orthorhombic Ga₂HfPd₂ in Pmmn | DFT (r2SCAN) | optical reflectivity R at 450 nm: 44 % | optical reflectivity R at 550 nm: 53 % | optical reflectivity R at 633 nm: 53 % | optical reflectivity R at 650 nm: 53 %
orthorhombic AuCdYb in Pnma | DFT (r2SCAN) | optical reflectivity R at 450 nm: 62 % | optical reflectivity R at 550 nm: 58 % | optical reflectivity R at 633 nm: 66 % | optical reflectivity R at 650 nm: 67 %
La5YP6 in C2/m | r2SCAN+rVV10 | optical reflectivity R at 450 nm: 31 % | optical reflectivity R at 550 nm: 31 % | optical reflectivity R at 633 nm: 34 % | optical reflectivity R at 650 nm: 34 %
Ni2IrPt in P4/mmm | DFT (r2SCAN) | optical reflectivity R at 450 nm: 73 % | optical reflectivity R at 550 nm: 75 % | optical reflectivity R at 633 nm: 76 % | optical reflectivity R at 650 nm: 77 %